Computed values

r2SCAN+SOC predicts that a neutral N vacancy in Zr6C3N2 (C2/m) (33-atom cell, from the pure elements) has an E_form of 4.0 eV.
SevenNet-l3i5+D3(BJ) (machine-learned potential) predicts that Cs2AgCoI4Cl2 (C2/m) has a transverse wave speed cT in a polycrystalline solid of 1.113 km/s and a Debye temperature from elastic constants of 114.0 K.